Computed values

At the revTPSS level, Ba2TiSnO6 (space group Fm-3m, no. 225) (remark: doubtful: it includes the strain energy of another functional's geometry) shows a formation enthalpy of -2.75 eV per atom.
According to rVV10, Cs3RbO2 (space group R-3m, no. 166) (remark: doubtful: it includes the strain energy of another functional's geometry) has a formation enthalpy of -1.17 eV per atom.
According to PET-OMAD-S (machine-learned potential), GaAlSbP (space group Cm, no. 8) has a formation enthalpy of -0.25 eV per atom.
According to PBE+D3(BJ), HfTiN2Br2 (space group P21/m, no. 11) has a formation enthalpy of -1.63 eV per atom.
According to MACE-MPA-0 (machine-learned potential), Si2CGe (space group Pmn21, no. 31) has a formation enthalpy of 0.29 eV per atom.
At the r2SCAN level, In2GaB2AlAs6 (space group Cm, no. 8) (remark: doubtful: it includes the strain energy of another functional's geometry) shows a formation enthalpy of -0.17 eV per atom.
According to vdW-DF-cx, PbCdTe2 (space group R3m, no. 160) (remark: doubtful: it includes the strain energy of another functional's geometry) has a formation enthalpy of -0.12 eV per atom.
According to MACE-MPA-0+D3(BJ) (machine-learned potential), TiGeO4 (space group Cmmm, no. 65) has a formation enthalpy of -2.54 eV per atom.
According to LDA, Cu2CdSnTe2S2 (space group Fmm2) (remark: doubtful: it includes the strain energy of another functional's geometry) has a formation enthalpy of -0.23 eV per atom.
At the r2SCAN level, boron antimonide (space group F-43m, no. 216) shows a formation enthalpy of 0.32 eV per atom.
According to PBEsol, Sb2AsS2 (space group C2/m) has a formation enthalpy of -0.19 eV per atom.
According to vdW-DF, ZrSi2-type hafnium disilicide (remark: doubtful: it includes the strain energy of another functional's geometry) has a formation enthalpy of -0.37 eV per atom.
At the revPBE level, Ga3AlP2As2 (space group Cm, no. 8) (remark: doubtful: it includes the strain energy of another functional's geometry) shows a formation enthalpy of -0.40 eV per atom.
According to PBEsol, In5N2As3 (space group R3m) has a formation enthalpy of 0.11 eV per atom.
At the PBE+D3 level, a 2D slab of InGaSe2 (space group Cm, no. 8) (1L) (remark: doubtful: it includes the strain energy of another functional's geometry) shows a formation enthalpy of -0.52 eV per atom.
According to LDA, CoCuAl2 (space group Pmn21, no. 31) (remark: doubtful: it includes the strain energy of another functional's geometry) has a formation enthalpy of -0.35 eV per atom.